Within r2SCAN+U, NiGeO3 (R-3) is found to have a calculated smallest valence-to-conduction band separation at the same k-point of 3.80 eV.
Within DFT-r2SCAN, Cd16Zn16OTe31 (Cmm2) is found to have a theoretical density of 5.70 g/cm³, an energy relative to competing phases of 40 meV/atom and a cohesive energy of 2.34 eV/atom.
Rb4Nb9O16 (Cm) was studied in DFT-r2SCAN, where its theoretical density equals 5.81 g/cm³, its energy relative to competing phases equals 30 meV/atom, its cohesive energy equals 6.15 eV/atom and its density of states at the Fermi energy equals 0.19 per eV per atom.
GeIn$_4$SeTe$_3$ (Pa$\bar{3}$) was studied in DFT-HSE06, where its calculated E$_g$ equals 1.28 eV.